Calculated properties

We ran rev-vdW-DF2 on ring opening of adsorbed cyclo[C(CHC)CCHCHCCH(O)] to CCHCHCC(CHC)CHO* on Ru(10-15) (remark: this method missed its lab check) and found that its ETS − EIS, with the adsorbed reactant as initial state is 1.07 eV.